Calculated properties

CoSi [P2₁3], freestanding NW (wire axis ∥ [110], D = 1 nm), 46 atoms/cell, cell formula Co₂₃Si₂₃ by PBEsol on rescaled r2SCAN geometries (remark: another spin state competes) => largest atomic magnetic moment 1.18 μB, lowest atomic magnetic moment (negative if opposed to the largest) -0.21 μB, net sum of the atomic magnetic moments (per 46-atom cell) 4.19 μB
NTi [Fm-3m], freestanding NW (wire axis ∥ [110], D = 0.98 nm), 24 atoms/cell, cell formula Ti₁₂N₁₂ by RPBE on rescaled r2SCAN geometries (remark: a lower magnetic state may have been missed) => largest atomic magnetic moment 0.61 μB, lowest atomic magnetic moment (negative if opposed to the largest) -0.61 μB, net sum of the atomic magnetic moments (per 24-atom cell) 0.01 μB